{"formula": "silver indium tungstate (AgInW2O8)", "sg": "P2/c, No. 13", "case": "indium-on-tungsten antisite defect (In_W)", "xc": "r2SCAN with HSE06 band edges", "remark": "further charges may be stable", "zero-phonon transition energy for electron capture by the q = -1 defect [eV]": 2.18, "E_rel (e⁻ capture at q = -1) [eV]": 0.33, "average phonon energy for electron capture in charge state -1 [meV]": 62, "lower bound to the Huang-Rhys S factor for electron capture at a centre in charge state -1": 5.3, "classical barrier for nonradiative electron capture in the -1 charge state [eV]": 2.62, "E_em (radiative e⁻ capture, initial charge -1) [eV]": 1.85}
{"formula": "Ge(SeO3)2", "sg": "No. 14", "case": "terbium substitutional on germanium", "xc": "r2SCAN with HSE06 band edges", "zero-phonon transition energy for electron capture by the q = 0 defect [eV]": 4.50, "E_rel (e⁻ capture at q = 0) [eV]": 1.14, "average phonon energy for electron capture in charge state 0 [meV]": 60, "classical barrier for nonradiative electron capture in the 0 charge state [eV]": 2.47, "E_em (radiative e⁻ capture, initial charge 0) [eV]": 3.36, "emission FWHM at 300 K for electron capture in charge state 0 [eV]": 0.68}
{"formula": "β-thorium tetrachloride", "case": "lithium interstitial (Li_i)", "xc": "r2SCAN+rVV10 with HSE06 band edges", "remark": "further charges may be stable", "zero-phonon line (ZPL) for hole capture at q = 0 [eV]": 4.37, "reorganization energy for hole capture by the q = 0 defect [eV]": 0.74, "⟨ħω⟩ (h⁺ capture, initial q = 0) [meV]": 32, "Huang–Rhys factor S (lower bound, hole capture, q = 0)": 23.0, "classical hole capture barrier (q = 0) [eV]": 4.43, "luminescence peak if a centre of charge 0 captures a hole radiatively [eV]": 3.63}
{"formula": "BaSnSi3O9", "sg": "P-6c2", "case": "O vacancy, site 6k at 0.42 0.28 0.25", "xc": "r2SCAN with HSE06 band edges", "remark": "further charges may be stable", "zero-phonon transition energy for electron capture by the q = +2 defect [eV]": 3.03, "E_rel (e⁻ capture at q = +2) [eV]": 2.02, "average phonon energy for electron capture in charge state +2 [meV]": 37, "lower bound to the Huang-Rhys S factor for electron capture at a centre in charge state +2": 54.2, "classical barrier for nonradiative electron capture in the +2 charge state [eV]": 0.13, "E_em (radiative e⁻ capture, initial charge +2) [eV]": 1.01}
{"formula": "sillenite-type Bi12GeO20", "case": "bismuth monovacancy (V_Bi)", "xc": "r2SCAN with HSE06 band edges", "remark": "further charges may be stable", "zero-phonon transition energy for electron capture by the q = +1 defect [eV]": 2.43, "E_rel (e⁻ capture at q = +1) [eV]": 1.39, "average phonon energy for electron capture in charge state +1 [meV]": 83, "classical barrier for nonradiative electron capture in the +1 charge state [eV]": 0.19, "E_em (radiative e⁻ capture, initial charge +1) [eV]": 1.04, "emission FWHM at 300 K for electron capture in charge state +1 [eV]": 0.83}
{"formula": "Ti(SeO3)2", "sg": "P21/c, No. 14", "case": "nitrogen-for-oxygen substitution (N_O), reduced coordinates (0.26, 0.16, 0.17), position 4e", "xc": "r2SCAN with HSE06 band edges", "remark": "further charges may be stable", "zero-phonon transition energy for electron capture by the q = 0 defect [eV]": 2.34, "E_rel (e⁻ capture at q = 0) [eV]": 1.19, "average phonon energy for electron capture in charge state 0 [meV]": 60, "lower bound to the Huang-Rhys S factor for electron capture at a centre in charge state 0": 19.9, "classical barrier for nonradiative electron capture in the 0 charge state [eV]": 0.28, "E_em (radiative e⁻ capture, initial charge 0) [eV]": 1.15}
{"formula": "Ba2GeSb4S10", "sg": "P42/mbc", "case": "Eu on Sb's site, site 8h at 0.04 0.84 0", "xc": "r2SCAN+rVV10 with HSE06 band edges", "zero-phonon transition energy for electron capture by the q = 0 defect [eV]": 1.15, "E_rel (e⁻ capture at q = 0) [eV]": 0.39, "average phonon energy for electron capture in charge state 0 [meV]": 14, "lower bound to the Huang-Rhys S factor for electron capture at a centre in charge state 0": 27.8, "classical barrier for nonradiative electron capture in the 0 charge state [eV]": 0.36, "E_em (radiative e⁻ capture, initial charge 0) [eV]": 0.75}
{"formula": "Sn2TeS3", "sg": "C2/m", "case": "Sb on Sn's site, site 4g at 0 0.25 0", "xc": "r2SCAN+rVV10 with HSE06 band edges", "zero-phonon line (ZPL) for hole capture at q = -1 [eV]": 0.59, "reorganization energy for hole capture by the q = -1 defect [eV]": 0.15, "⟨ħω⟩ (h⁺ capture, initial q = -1) [meV]": 25, "Huang–Rhys factor S (lower bound, hole capture, q = -1)": 6.0, "classical hole capture barrier (q = -1) [eV]": 0.31, "luminescence peak if a centre of charge -1 captures a hole radiatively [eV]": 0.43}
{"formula": "SrCa2P2", "sg": "P-3m1", "case": "Sr vacancy", "xc": "r2SCAN+rVV10 with HSE06 band edges", "remark": "further charges may be stable", "zero-phonon transition energy for electron capture by the q = -1 defect [eV]": 1.73, "E_rel (e⁻ capture at q = -1) [eV]": 0.38, "average phonon energy for electron capture in charge state -1 [meV]": 26, "lower bound to the Huang-Rhys S factor for electron capture at a centre in charge state -1": 14.4, "classical barrier for nonradiative electron capture in the -1 charge state [eV]": 1.21, "E_em (radiative e⁻ capture, initial charge -1) [eV]": 1.35}
{"formula": "Cu2WO4", "sg": "P-1, No. 2", "case": "hydrogen interstitial (H_i)", "xc": "r2SCAN with HSE06 band edges", "zero-phonon line (ZPL) for hole capture at q = 0 [eV]": 1.44, "reorganization energy for hole capture by the q = 0 defect [eV]": 0.36, "⟨ħω⟩ (h⁺ capture, initial q = 0) [meV]": 78, "classical hole capture barrier (q = 0) [eV]": 0.82, "luminescence peak if a centre of charge 0 captures a hole radiatively [eV]": 1.08, "emission bandwidth at 300 K for hole capture by a center of charge 0 [eV]": 0.41}
{"formula": "CsRb2CdH5", "sg": "I4/mcm, No. 140", "case": "hydrogen self-interstitial (H_i)", "xc": "r2SCAN with HSE06 band edges", "zero-phonon line (ZPL) for hole capture at q = -1 [eV]": 2.26, "reorganization energy for hole capture by the q = -1 defect [eV]": 1.47}
{"formula": "monoclinic GaAlO3", "sg": "C2/m", "case": "Al vacancy", "xc": "r2SCAN with HSE06 band edges", "zero-phonon transition energy for electron capture by the q = -2 defect [eV]": 2.37, "E_rel (e⁻ capture at q = -2) [eV]": 1.17, "average phonon energy for electron capture in charge state -2 [meV]": 66, "lower bound to the Huang-Rhys S factor for electron capture at a centre in charge state -2": 17.6, "classical barrier for nonradiative electron capture in the -2 charge state [eV]": 0.31, "E_em (radiative e⁻ capture, initial charge -2) [eV]": 1.20}